Calculated properties

pristine molybdenum (110) substrate, Cl atom (bonded to H, and to Mo of the surface) of intact adsorbed HCl, θ = 0.89 nm⁻² by PBEsol ΔSCF on r2SCAN+rVV10 geometries (remark: at best metastable, as a reacted form is lower) -> core-level Cl 2p3/2 binding energy (from the Fermi level, calibrated to one measured line) 200.66 eV
an extra In atom in porous organosilicate glass (SiCOH) with two methyl groups to three Si, charge +2, mean over cells' lowest sites by r2SCAN (remark: this method missed its lab check; the glass is a bond-switching model) -> distance from In to its nearest atom 2.28 Å
diamond-cubic Ge [Fd-3m], S on Ge's site, charge +1, 1 unpaired electron, no free-carrier scattering, 1e20 defects/cm³ by HSE06 (partly with r2SCAN force constants) + T-matrix and Boltzmann transport (remark: the same calculation in r2SCAN missed its lab check on dopants that give free carriers; leaves out scattering by the defect's spin or reorientation; from a small supercell, whose images affect the defect strongly) -> lattice thermal conductivity at 300 K (with only the defect's mass change) 60.9 W/(m K), lattice thermal conductivity at 300 K (with only the defect's force-constant change) 32.0 W/(m K)
Ru [P6₃/mmc, #194], solute Ag on the (0001) surface, unreconstructed vicinal (011̄9) surface, close-packed B steps (triangular microfacet) alternating with A steps, mean terrace width 10.5 Å, Ag substituting for a surface Ru atom at the terrace center, one Ag per 8.1 Å of step length by PBEsol (remark: converged only to about 0.04 eV) -> change in the work function from the clean surface's 0.00 eV
wurtzite CdSe [P63mc], W on Cd's site by HSE06 -> zero phonon line (hole capture at charge +1) 1.30 eV
Al substituting for Ni at the Σ5 (310)[001] symmetric tilt grain boundary in fluorite NiSi2, one solute atom per 0.92 nm² by r2SCAN (remark: not checked against measurements; the fracture surfaces are metastable; the cut leaves faces that lie above the crystal's plain ones) -> Rice-Wang change in the work of separation per solute atom (negative if embrittling) (solute left where the cleavage finds it) -0.31 eV, change in the work of separation per area (solute left where the cleavage finds it) -0.05 J/m², free-surface segregation energy from a substitutional site in bulk NiSi2 (negative if bound) (solute left where the cleavage finds it) -2.45 eV
fifth transition state in the aqueous cleavage of the Si-N bond of Si(NH2)3-NHSi(OH)3 (a cluster model of silicon nitride) by acid hydrolysis with H3O⁺, 3 further explicit waters, etchant at 1 mol/L, associative path; at this point: H transfer by ωB97M-V/SMD//B3LYP-D4 -> Si-N Wiberg bond order (bond to the leaving group) 0.47, intrinsic atomic orbital charge on the central Si 1.75 e, intrinsic atomic orbital charge on the leaving N -0.97 e
amorphous In-Zn oxide (In:Zn = 1:1), O atom (bonded to 1 In and 3 Zn; 3.57 Å from the defect) at interstitial H (charge +1; as a hydroxyl; nearest metals Zn at 2.4 Å, In at 2.5 Å, Zn at 2.6 Å, In at 2.6 Å and In at 2.7 Å) by r2SCAN (remark: such values missed their lab check; a learned potential made the glass) -> quadrupole coupling C_Q of ¹⁷O 3.12 MHz, field-gradient asymmetry η 0.83
GaP, Cl replacing P, lowest-energy configuration for each charge state by HSE06 (remark: not checked against measurements) -> isotropic principal value of the elastic dipole (positive if it expands the crystal) (charge +2, Fermi level at the valence band top) 7.2 eV
Ti(C₂H₅)F₃_ads → Ti(C₂H₄)F₃_ads + H_ads on aluminum-terminated Al₃Ti(110) by RPBE//rev-vdW-DF2 (remark: the barrier may be too low, as DFT didn't follow the whole path) -> activation barrier from the adsorbed reactant 0.68 eV
beta-Si₃N₄, interstitial Ta, charge +1, spin 1, about S6 symmetry, nucleus: Ta with 6 N at 2.40 to 2.41 Å, part of the defect and with the most spin by HSE06 -> net spin on the atom (in its Voronoi cell) 1.483 electrons, net s spin on the atom (in its PAW sphere) 0.511 electrons, net p spin on the atom (in its PAW sphere) -0.003 electrons, net d spin on the atom (in its PAW sphere) 1.144 electrons
3C-SiC, Mg replacing C, charge state +4, off-site Mg (interstitial–vacancy-like), free-carrier scattering neglected, defect concentration 1×10²⁰ cm⁻³ by PBEsol (partly with r2SCAN force constants) + T-matrix and Boltzmann transport (remark: the same calculation in r2SCAN missed its lab check on dopants that give free carriers; may not be converged in the phonon mesh; from a small supercell, whose images affect the defect strongly) -> lattice thermal conductivity at 300 K (with only the defect's mass change) 431 W/(m K)
CoI₂* → CoI* + I* on Co(0001) by harmonic transition-state theory on r2SCAN+rVV10//rev-vdW-DF2 (remark: the same calculation in rev-vdW-DF2 missed its lab check on barriers; no saddle was found on the path) -> log10 of the forward rate constant in s⁻¹ (200 °C) 9.9, log10 of the forward rate constant in s⁻¹ (300 °C) 10.6, log10 of the forward rate constant in s⁻¹ (400 °C) 11.1, log10 of the backward rate constant in s⁻¹ (300 °C, per site at unit coverages) 10.7
gas-phase reaction Mo(EtCp)(CO)2(NO) + H2 → MoH(CO)2(NO) + EtCpH by transition-state theory on PBE0-D3(BJ) (remark: not checked against measurements; the saddle lies below the separated products; oxidative addition wasn't searched) -> log10 of the rate per molecule in s⁻¹ under 100 Pa of the co-reactant (200 °C) -22.9, log10 of the rate per molecule in s⁻¹ under 100 Pa of the co-reactant (300 °C) -17.0, log10 of the rate per molecule in s⁻¹ under 100 Pa of the co-reactant (400 °C) -13.4
gas-phase dissociation RuCpEt(CO)⁺ → RuEt(CO)⁺ (rearranged) + Cp by ωB97M-V//ωB97X-D3(BJ) (remark: not checked against measurements; a ground state's spin is unsure) -> dissociation energy at 0 K 4.00 eV
monoclinic (P21/c) Hf0.5Zr0.5O2 with Lu on 12.5% of the cation sites and Nb on 12.5% of the cation sites, stress-free, one quasi-random Hf12Zr12Lu4Nb4O64 cell by r2SCAN+rVV10 -> effective coordination number of Lu 6.7, mean bond length of Lu 2.214 Å, effective coordination number of Hf 6.7, mean bond length of Hf 2.129 Å, effective coordination number of Zr 6.7, mean bond length of Zr 2.138 Å
pristine rhodium (111) substrate, O atom (bonded to C; one of 2 alike) of intact adsorbed CoCp(CO)2, θ = 1.01 nm⁻² by r2SCAN+rVV10 (remark: at best metastable, as a reacted form is lower) -> bond length O-C 1.18 Å, height above the adsorbate-free surface's top heavy atom 2.9 Å
gas-phase protolysis transition state [MoF₆···HN(CH₃)₂]‡ leading to Mo(N(CH₃)₂)F₅ + HF, singlet reaction channel by ωB97X-D3(BJ) -> H-F distance (forming bond) 1.02 Å, H-F Mayer bond order (forming bond) 0.72
180° domain wall on the (010) plane of Pca2_1 Hf₀.₈₇₅Ti₀.₁₂₅O₂, tetragonal distortion pattern reversed across the wall, polar layers aligned, Pbca-like at the wall, single random configuration of 168 sites by LDA on r2SCAN+rVV10 geometries (remark: not checked against measurements) -> wall energy -28 mJ/m², mean barrier for the wall to move one step, held flat (with oxygen crossing the cation plane) 226 mJ/m²
an O vacancy near the interface of HfO2 on Si(001), 5.2 Å into the amorphous HfO2 from interface 2, the lower (001) face of Si against HfO2, at a site bonded to 3 Hf by HSE06 (remark: one site in one model) -> net spin moment (charge state 0) 0.00 μB, shortest distance across the vacancy, Hf-Hf (charge state 0) 3.25 Å
Si(111), with one H on each top Si atom, etch step (*Si)GeH3 + HF(g) + H2O(g) → *SiH + GeH3F(g) + H2O(g) (HF breaking the last Ge-Si back bond, with H2O as the proton's relay), 1.15 nm² cell by HSE06-D3(BJ)//r2SCAN+rVV10 (remark: its k-points omit Γ, so the gap may be too wide) -> theoretical gap of the thin slab with its surface states (before the step) 1.85 eV, highest occupied level of the slab (before the step, relative to vacuum) -5.29 eV, lowest unoccupied level of the slab (before the step, relative to vacuum) -3.43 eV, theoretical gap of the thin slab with its surface states (after the step, with any gaseous product gone) 1.85 eV, highest occupied level of the slab (after the step, with any gaseous product gone, relative to vacuum) -5.27 eV, lowest unoccupied level of the slab (after the step, with any gaseous product gone, relative to vacuum) -3.42 eV
gaseous Ir(cod)Cp, cod: 1,5-cyclooctadiene by PBE0-D3(BJ) -> shortest Ir-C distance (centre to ligand) 2.092 Å, longest Ir-C distance (centre to ligand) 2.266 Å, intrinsic atomic orbital charge on the central Ir 0.82 e, Bader charge on the central Ir 0.56 e
gas-phase dissociative ionization e⁻ + Mn(MeCp)(CO)3 → Mn(MeCp)(CO)2 + CO⁺ + 2 e⁻ by r2SCAN-D4//ωB97X-D3(BJ) (remark: the double hybrid and the other functionals disagree; a ground state's spin is unsure) -> thermochemical threshold energy at 0 K 16.29 eV
amorphous InGaZnO4, O atom (of a hydroxyl; neighbours In at 2.10 Å (which has 5 O), Ga at 2.22 Å (5 O), In at 2.28 Å (7 O); H at 1.011 Å; 1.01 Å from the defect) at interstitial H (charge -1; as a hydroxyl; nearest metals In at 2.4 Å, Zn at 2.5 Å, Ga at 2.6 Å, Zn at 2.9 Å and In at 3.0 Å) by LAK on r2SCAN geometries (remark: such values missed their lab check; a learned potential made the glass; the structure isn't a minimum in HSE06; it may ionize in a larger cell; metals trap two of the electrons, and in HSE06 such forms are almost never as stable as charge +1; the sign means little, as η is near 1) -> quadrupole coupling C_Q of ¹⁷O 5.51 MHz, field-gradient asymmetry η 0.91
amorphous In-Ga-Zn-O (In:Ga:Zn = 1:3:6), O atom (bonded to 1 Ga and 3 Zn; 3.05 Å from the defect) at an O vacancy (charge +2; the missing O was bonded to 4 Zn; nearest metals Zn at 2.2 Å, Zn at 2.3 Å, Zn at 2.5 Å, Zn at 2.6 Å and Zn at 2.7 Å) by LAK on r2SCAN geometries (remark: such values missed their lab check; a learned potential made the glass) -> quadrupole coupling C_Q of ¹⁷O 3.47 MHz
monolayer GaS on a polar monolayer of α-In2Se3-type Ga2S3, 1×1 on 1×1 cells, the polar layer strained to fit, the polar layer's dipole towards GaS, which lies on its fourfold side by r2SCAN+rVV10 (remark: not checked against measurements) -> theoretical band gap 1.8 eV
Zn + Zr system (two neutral atoms in free space), ΔE = E_pair − ΣE_atom, lowest electronic state identified by scalar-relativistic PBE0 (remark: not checked against measurements) -> interaction energy (0.7 Å apart) 570.9 eV, interaction energy (0.8 Å apart) 330.9 eV, interaction energy (0.9 Å apart) 202.5 eV, interaction energy (1 Å apart) 128.6 eV, interaction energy (1.1 Å apart) 83.39 eV, interaction energy (1.2 Å apart) 54.74 eV
pristine tungsten (110) substrate, surface W atom (bonded to 10 W, and to O of the adsorbate; 0.1 Å above the adsorbate-free surface's top heavy atom; one of 4 alike) beside reacted MeSO3H (split into CH3O2S (on W) and OH (on W)), θ = 0.88 nm⁻² by r2SCAN+rVV10 (remark: other products may be lower) -> shortest bond length W-W 2.70 Å, longest bond length W-W 3.21 Å, bond length W-O (to the adsorbate) 2.16 Å
zinc-blende GaAs [F-43m], interstitial H, in its lowest form at each charge by HSE06 -> change in formation energy at a hydrostatic volume change of -1.5% (charge +1, Fermi level at the valence band top) 90 meV, change in formation energy at a hydrostatic volume change of +1.5% (charge +1, Fermi level at the valence band top) -86 meV, change in formation energy at -2% biaxial strain in the (001) plane in the most favourable orientation (charge +1, Fermi level at the valence band top) 205 meV, change in formation energy at +2% biaxial strain in the (001) plane in the most favourable orientation (charge +1, Fermi level at the valence band top) -4 meV, change in formation energy at -1% strain under uniaxial stress along [110] in the most favourable orientation (charge +1, Fermi level at the valence band top) 79 meV, change in formation energy at +1% strain under uniaxial stress along [110] in the most favourable orientation (charge +1, Fermi level at the valence band top) -15 meV
HfZrO₄ [Pc, #7], pair made of F replacing O and Al replacing Hf, ordered alloy, lowest-energy configuration for each charge state by HSE06 (remark: not checked against measurements) -> change in formation energy at a hydrostatic volume change of -1.5% (charge 0) -42 meV, change in formation energy at a hydrostatic volume change of +1.5% (charge 0) 23 meV, change in formation energy at -2% biaxial strain in the (001) plane (charge 0) -146 meV, change in formation energy at +2% biaxial strain in the (001) plane (charge 0) -16 meV, change in formation energy at -1% strain under uniaxial stress along [100] (charge 0) 22 meV, change in formation energy at +1% strain under uniaxial stress along [100] (charge 0) -38 meV
LiAg2Al [Fm-3m] by PBEsol (remark: not checked against measurements) -> ballistic conductance per area (across the (001) plane) 0.866 ×10¹⁵ S/m², ballistic conductance per area (across the (110) plane) 0.856 ×10¹⁵ S/m², ballistic conductance per area (across the (111) plane) 0.883 ×10¹⁵ S/m², ballistic conductance per area (mean over all planes) 0.868 ×10¹⁵ S/m²
beta-Ga2O3 [C2/m], vacancy of O, on the O site with 3 Ga neighbours at a mean 1.87 Å, net spin 1 μB at charge +1 and 0 μB at charge 0, in a metastable form at charge +1 by HISS (remark: one charge is never the lowest (negative U); this method missed its lab check) -> transition level above valence band (+1/0) 2.70 eV, transition level below conduction band (+1/0) 2.69 eV